AcPdSbH in P3m1 by r2SCAN -> unscreened plasma energy of the conduction electrons 3.89 eV, minimum unscreened plasma energy over polarizations 3.13 eV, lowest plasmon energy 1.91 eV, optical transparency window width ΔE above the plasmon 0.00 eV, fraction of incident sunlight absorbed by an opaque specimen 55 %, visible transmittance T_vis at a film thickness of 10 nm 63 %
Ba2Pd4As3P in P-4m2, tetragonal by r2SCAN -> ωp 3.81 eV, r.m.s. Fermi speed 4.58 ×10⁵ m/s, λ × ρ0 17.6 ×10⁻¹⁶ Ω m², ħω_p,min 1.25 eV, max. plasma freq. 4.58 eV, resistivity–mean free path product along the best axis 12.3 ×10⁻¹⁶ Ω m²
PbHgF4 in I4/mcm, tetragonal by r2SCAN shifted to the HSE06 gap -> n⊥c (λ = 589 nm) 1.84, real part of the refractive index for E ∥ c at 589 nm 1.87
Ca2Ag3Zn2 in C2/m, monoclinic by r2SCAN -> hyperbolic window width 0.00 eV, interband ε2 averaged over 800–2500 nm 41
SrAgW2O8 in P-1 by r2SCAN shifted to the HSE06 gap -> refractive index for 589 nm light polarised at an angle of 48° to the b-axis 1.49, RI at 589 nm (vibration direction 31° from a) 1.85, principal index of refraction at λ = 589 nm with vibration direction 35° from c 2.08
Ni6Pt in C2/m, monoclinic by r2SCAN -> mean Ni Bader volume 10.6 Å^3, mean Pt Bader volume 15.9 Å^3
Sr2Mn12As7 in P-6, hexagonal by r2SCAN -> saturation magnetisation μ_0M_s 0.025 T, spin polarization ratio at the Fermi level 8 %
LiAgZrSe3 in P2_1/m, monoclinic by r2SCAN -> 4d orbital population per Ag atom (occupied states) 9.8, centre of gravity of the occupied Ag 4d states with respect to the top of the valence band -4.09 eV, 4d orbital population per Zr atom (occupied states) 2.7, 4p orbital population per Se atom (occupied states) 4.7, centre of gravity of the occupied Se 4p states with respect to the top of the valence band -2.45 eV